First-principles data

r2SCAN run on monoclinic ZrO2 (space group P21/c), Cl on O's site next to Mg on Zr's site, charge +3, on the O site with 3 Zr at 2.05 to 2.16 Å finished: Bader effective charge of an individual O atom at a distance of 1.3 Å from the defect center = -0.95 e, Bader effective charge of an individual O atom at a distance of 1.7 Å from the defect center = -0.93 e, Bader effective charge of an individual O atom at a distance of 2.4 Å from the defect center = -1.42 e, mean Bader charge per atom for 2 O atoms lying 2.7 Å from the defect center = -1.38 e, Bader effective charge of an individual O atom at a distance of 2.8 Å from the defect center = -1.38 e, Bader effective charge of an individual Zr atom at a distance of 3.0 Å from the defect center = 2.61 e
ωB97X-D3(BJ) run on gaseous W(CO)4(py)⁻, doublet, anion of: tetracarbonyl(pyridine)tungsten finished: Hirshfeld spin density on py = 0.88
ωB97M-V//ωB97X-D3(BJ) run on the gas-phase ligand exchange Zr(CH3)Cl3 + Al(CH3)3 → Zr(CH3)2Cl2 + Al(CH3)2Cl (remark: not checked against measurements) finished: enthalpy of reaction at 298 K = 24.1 kJ mol⁻¹, ΔG_r at 1 bar and 100 °C = 17.3 kJ mol⁻¹, ΔG_r at 1 bar and 200 °C = 15.5 kJ mol⁻¹, ΔG_r at 1 bar and 300 °C = 13.7 kJ mol⁻¹, ΔG_r at 1 bar and 400 °C = 11.8 kJ mol⁻¹
LAK on r²SCAN geometries run on gallium zinc oxide (amorphous, 1 Ga per 2 Zn), O atom (bonded to 1 Ga and 2 Zn at 1.80 to 1.97 Å), quenched, defect-free, sample ID 7 (remark: such values missed their lab check; a learned potential made the glass) finished: C_Q(¹⁷O) = 3.84 MHz
PBEsol ΔSCF on r²SCAN geometries run on rutile GeO2 (space group P42/mnm), As on Ge's site next to Si on Ge's site, charge -1, atom: As with 6 O at 2.02 to 2.05 Å, part of the defect (remark: such values missed their lab check) finished: As 3d core-level binding energy shift relative to substitutional As on the Ge site in charge state +1 = -2.59 eV
rev-vdW-DF2 run on step in which adsorbed RuH2 and adsorbed H react to give adsorbed RuH and adsorbed H2 on Al/Ru-terminated RuAl(110) (remark: this method puts whole depositions too far uphill) finished: reaction energy with each species adsorbed separately = 0.32 eV
r²SCAN+rVV10 run on tetragonal (P42/nmc) HfO2 with Al on 9.38% of the cation sites and V on 9.38% of the cation sites, stress-free, one quasi-random Hf26Al3V3O64 cell (remark: not checked against measurements; the tetragonal cell is distorted, and is tetragonal only on average) finished: min(a_pc, b_pc, c_pc) = 4.996 Å, b_pc (a_pc ≤ b_pc ≤ c_pc) = 5.021 Å, maximum pseudocubic lattice parameter = 5.243 Å
LAK run on Pd2In (space group Pnma) (remark: not checked against measurements) finished: a-axis ρ₀λ figure of merit in the constant-mean-free-path approximation = 20.5 ×10⁻¹⁶ Ω m², ρλ along the b axis at constant λ = 11.0 ×10⁻¹⁶ Ω m², resistivity–mean free path product for transport along c, constant-λ approximation = 10.2 ×10⁻¹⁶ Ω m², ρλ averaged over directions at constant λ = 12.6 ×10⁻¹⁶ Ω m²